Simulation summary

## monoclinic HfO₂, N-for-O substitution, O site, CN = 3 (Hf), d_avg = 2.08 Å, M = 1 μB (q = +2), 0 μB (q = +1), metastable at q = +1
HSE results
remark: it has rearranged away from the named sites; one charge is never the lowest (negative U); such values missed their lab check
emission FWHM at 0 K for electron capture in charge state +2: 0.45 eV

## coincidence interface of Cu(111) with Al-terminated α-Al2O3(0001), 13:4 surface unit cells, twist angle 13.9°, in-plane strain in Al₂O₃ of -4.2% and -4.2%
RPBE results
remark: the same calculation in r2SCAN missed its lab check; an idealized interface; the partner is strained, as a thick film wouldn't be
thermodynamic work of adhesion: 0.36 J/m²
W_sep for adhesive failure, both faces keeping their interfacial atoms: 0.84 J/m²

## substitutionally doped 2H-WSe₂ (P63/mmc, Nb on W, site fraction 12.5%, N_Nb = 2.0×10²¹ cm⁻³), layered bulk crystal, periodically repeated neutral dopants, lattice parameters fixed at the undoped r2SCAN+rVV10 values
r2SCAN on r2SCAN+rVV10 geometries results
remark: not checked against measurements
spin–orbit coupling (SOC) contribution to the depth of E_F below the valence band top for the pure host with rigid bands at the same hole density: -0.028 eV

## zircon-type HfSiO₄, W hopping between interstitial positions, path: the lowest for long-range travel along one line, charge +2
GGA-PBEsol results
remark: the supercell may bias an open shell's anisotropy; not checked against measurements
ΔP_min, lowest principal value of the transition-state elastic dipole tensor less the orientational average of the ground-state one (P > 0 for expansion): -3.8 eV
intermediate principal value of the saddle-point elastic dipole tensor relative to the orientation-averaged ground state (positive = expansive): 4.0 eV
largest eigenvalue of ΔP_ij = P_ij(saddle) − ⟨P_ij(ground state)⟩ averaged over orientations (positive for lattice expansion): 9.4 eV

## an isolated pair of neutral Rh and Cs atoms, lowest electronic state found, classical scattering by the repulsive part of the potential, by centre-of-mass energy
scalar-relativistic CCSD(T) results
remark: not checked against measurements
σ_m at 100 eV: 5.28 Å²

## Pd₅Ca (P6/mmm, hexagonal)
GGA-PBEsol results
remark: not checked against measurements
EPC constant λ: 0.380
λ_tr along the a axis: 0.382
transport electron-phonon coupling strength λ_tr for current along c: 0.425
ω_ln (log-averaged phonon frequency): 11.3 meV

## α2-AlTi₃
optB88-vdW//rev-vdW-DF2 results
remark: not checked against measurements
free energy of formation at 200 °C from harmonic phonons: -0.262 eV atom⁻¹
free energy of formation at 300 °C from harmonic phonons: -0.258 eV atom⁻¹
free energy of formation at 400 °C from harmonic phonons: -0.253 eV atom⁻¹

## *MoO₂(NH)Br → *MoO₂(HBr)N on β-Mo₂N(001) (Mo/N termination)
harmonic transition-state theory on optB88-vdW//rev-vdW-DF2 results
remark: the same calculation in rev-vdW-DF2 missed its lab check on barriers; the program warned about an electronic state; a reactant or product has no intact minimum
log10 k_fwd (s⁻¹) at 200 °C: -10.8
log10 k_fwd (s⁻¹) at 300 °C: -6.5
log10 k_fwd (s⁻¹) at 400 °C: -3.5

## the reaction CH3NH2* → CH3* + NH2* on Si/Ti-terminated C54-TiSi2(131) (axes a < b < c)
RPBE//rev-vdW-DF2 results
remark: not checked against measurements
Δ_rE for separately adsorbed species: -0.17 eV

## a single Mo adatom on Cu(111) with Ta in a quarter of its top layer
transition-state theory on r2SCAN+rVV10 results
remark: not checked against measurements; the adatom is metastable, as it's lower once it enters or rearranges the surface; the adatom is partly embedded, or the surface buckles under it; functionals disagree on its spin; the added element's arrangement is assumed; the prefactor is assumed, and may be tenfold off
adatom hop rate per path along the easy diffusion direction at 25 °C: 540 s⁻¹
adatom hop rate per path along the easy diffusion direction at 100 °C: 72000 s⁻¹
adatom hop rate per path along the easy diffusion direction at 250 °C: 2e+07 s⁻¹
adatom hop rate per path along the easy diffusion direction at 400 °C: 4.9e+08 s⁻¹

## crystalline InGaZnO₄ (R3m) at a substitutional La doping level of 3.1×10²¹/cm³ (Zn-site fraction 25%), crystalline, Ga and Zn in distinct layers, ordered neutral dopants, lattice constants fixed at pristine r2SCAN values, SOC neglected
HSE06 on r2SCAN geometries results
remark: not checked against measurements
free electrons per dopant: 1
calculated undoped host band gap: 2.996 eV

## Ni3Sb (Pmmn), r2SCAN structure, axes a < c < b
r2SCAN + spin-orbit coupling results
ρλ along the a axis at constant λ: 6.85 ×10⁻¹⁶ Ω m²
(ρ₀λ)_b, constant mean free path: 11.8 ×10⁻¹⁶ Ω m²
c-axis ρ₀λ figure of merit in the constant-mean-free-path approximation: 8.82 ×10⁻¹⁶ Ω m²
ρ×λ figure of merit (constant mean free path, from the isotropic average of the conductivity tensor): 8.72 ×10⁻¹⁶ Ω m²

## TiSi (Pnma), off-center N on Si's site
RPBE + defect scattering theory results
remark: not checked against measurements; only the initial slope, as a whole at.% may add far less
orientationally averaged specific residual resistivity (dilute limit): 45.2 μΩ cm per at.%

## gaseous GeHF, name: fluorogermylene
PBE0-D3(BJ)//ωB97X-D3(BJ) results
IP_vert: 9.86 eV

## GaP (F4̄3m, cubic), Ga-site Mn at the (111) ISF, defect charge of -1
r2SCAN (VASP) results
magnetic moment of Mn at the site nearest the fault plane: 4.15 μ_B
magnetic moment of Mn far from the fault: 4.14 μ_B

## the reaction OH* → H* + O* on Si-terminated hexagonal MoSi2(10-11)
rev-vdW-DF2 results
remark: this method missed its lab check
forward activation barrier from the adsorbed reactant: 0.86 eV

## trigonal YOF, Mo at an interstitial site
HSE results
remark: this charge state isn't settled
nearest-neighbour Mo–O distance, charge state +6: 1.91 angstrom
nearest-neighbour Mo–O distance, charge state +5: 1.88 angstrom
nearest-neighbour Mo–O distance, charge state +4: 2.05 angstrom
nearest-neighbour Mo–O distance, charge state +3: 2.18 angstrom
nearest-neighbour Mo–O distance, charge state +2: 2.23 angstrom
nearest-neighbour Mo–O distance, charge state +1: 2.24 angstrom

## CHCHCHCHCH* → CHCHCHCCH* + H* on the Si-terminated TaSi₂(101̄2) surface
r2SCAN+rVV10//rev-vdW-DF2 results
remark: the same calculation in rev-vdW-DF2 missed its lab check; the surface itself rearranges
forward activation barrier from the adsorbed reactant: 0.83 eV

## (101) surface of α-cristobalite SiO₂ with a single-silanol density of 4.9 nm⁻², C atom (in a molecule with no bond to the surface; bonded to H, 2 C and Hf; one of 8 alike) of intact adsorbed Hf(MeCp)2Me(OMe), adsorbed at an areal density of 0.61/nm²
PBEsol ΔSCF on r2SCAN+rVV10 geometries results
remark: not checked against measurements
core-level C 1s binding-energy shift (relative to C bonded to H, 2 C and Hf in gaseous Hf(MeCp)2Me(OMe), 1.41, 1.42 and 2.50 Å from its heavy neighbours): 0.10 eV

## dissociative (e,2e) reaction of gas-phase HfF(OH)₂ leading to neutral Hf(OH)₂ and the F⁺ ion
PBE0-D3(BJ)//ωB97X-D3(BJ) results
remark: not checked against measurements
0 K thermochemical limit for the reaction: 24.15 eV

## vacancy-compensated Ca-doped Hf₀.₅Zr₀.₅O₂ (monoclinic, P21/c) with 3.12% Ca on cation sites and 1.56% vacancies on O sites, fully relaxed, single Zr₁₆Hf₁₅CaO₆₃ SQS
HSE results
remark: not checked against measurements
shortest pseudocubic lattice parameter: 5.149 angstrom
intermediate edge length of the pseudocubic cell: 5.191 angstrom
longest pseudocubic axis: 5.321 angstrom

## gas-phase electron–SiH₂Br collision process yielding the SiH₂⁺ fragment ion, a neutral Br atom and 2 free electrons
PBE0-D3(BJ)//ωB97X-D3(BJ) results
remark: not checked against measurements
0 K thermochemical limit for the reaction: 12.16 eV

## amorphous Al₂O₃ with 7.2 OH per 100 Å² of surface, reaction O-H* + SiCl4 → O-SiCl3* + HCl, 1.11 nm² of surface per supercell
optB88-vdW//r2SCAN+rVV10 results
remark: r2SCAN+rVV10 missed its lab check on barriers; a higher saddle may lie on the way; one patch of a glass that a learned potential made; other bonds change too; the slab has a lower form
energy of the transition state with respect to the separated reactants: -0.70 eV

## amorphous silicon oxyfluoride (SiOF) whose F atomic fraction is 7% (represented by Si₃₆F₈O₆₈), one Cl2 molecule
PBE0-D3(BJ) on r2SCAN+rVV10 geometries results
remark: not checked against measurements; the glass is a bond-switching model
dissolution energy at the most favourable site (referenced to the free gas, negative for binding, 5-cell median): -0.43 eV

## gaseous PhCHO⁺, doublet, cation of: benzaldehyde
ωB97X-D3(BJ) results
Hirshfeld spin pop. per CH group (max): 0.35
Hirshfeld atomic spin population of the C with no bonded H neighbors: 0.14

## the reaction BH2OC(CH3)(CHC(CH3)(O))* → BHOC(CH3)(CHC(CH3)(O))* + H* on Mo(321)
r2SCAN+rVV10//rev-vdW-DF2 results
remark: the same calculation in rev-vdW-DF2 missed its lab check
forward activation barrier from the adsorbed reactant: 0.21 eV
transition-state energy relative to the gas-phase reactant: -3.83 eV

## zinc-blende SiGe (F-43m), N on Si's site, an ordered alloy, charge 0, spin 1/2, about Td symmetry, nucleus: Ge with 4 Si at 2.40 to 2.41 Å, 7.05 Å from the atom with the most spin, mean of 12 alike
HSE results
atomic spin population (Voronoi partitioning): 0.001 electrons
PAW-sphere s spin population of the atom: 0.001 electrons

## NiAl (Pm-3m), step along [010] on the Al-ended (100) surface, unreconstructed, one layer high, from the vicinal (501) surface with terraces 14.3 Å wide, second lowest-energy edge termination in PBEsol at midway chemical potentials, whose least coordinated atom is Al with 6 neighbours, with 0.5 more Al atoms per period than the crystal and its terraces would have
GGA-PBEsol results
remark: the same calculation in r2SCAN+rVV10 missed its lab check; may include a rearrangement that the flat terrace's cell can't make
step formation energy per period at chemical potentials midway between the elemental limits: 534 meV
step energy per unit length at chemical potentials midway between the pure-element limits: 186.4 meV/Å
nickel-rich step-edge formation energy per repeat (μ_Ni at its pure-element value): 873 meV
aluminum-rich step-edge formation energy per repeat (μ_Al at its pure-element value): 194 meV

## polar orthorhombic HfO₂ with Ce substituting for 37.5% of the cations, 0 GPa, one Hf₂₀Ce₁₂O₆₄ quasirandom supercell, spatially uniform +P to −P switching, cross-plane oxygen motion through Pbcm
HSE06 on r2SCAN+rVV10 geometries results
remark: the polar phase is strongly distorted
calculated energy band gap (at the transition state): 3.37 eV

## a-InGaZnO (In:Ga:Zn = 1:4:1), O atom (bonded to 1 In and 3 Ga at 1.94 to 2.28 Å), defect-free, melt-quenched sample 2
HSE06 on r2SCAN geometries results
remark: such values missed their lab check; a learned potential made the glass
nuclear quadrupole coupling constant C_Q of ¹⁷O: 1.62 MHz

## abstraction reaction NbI₅ + CH₃ → NbI₄ + CH₃I in the gas phase
ωB97M-V//ωB97X-D3(BJ) results
quantum tunnelling correction factor at 100 °C from the Eckart model for the highest transition state: 0.99
quantum tunnelling correction factor at 200 °C from the Eckart model for the highest transition state: 0.99
quantum tunnelling correction factor at 300 °C from the Eckart model for the highest transition state: 0.99
quantum tunnelling correction factor at 400 °C from the Eckart model for the highest transition state: 0.99

## Sb on Sn's site in free-standing monolayer SnSe (puckered)
rev-vdW-DF2 results
remark: not checked against measurements
q = 0 formation energy w.r.t. solid Sb and α-Sn: 1.32 eV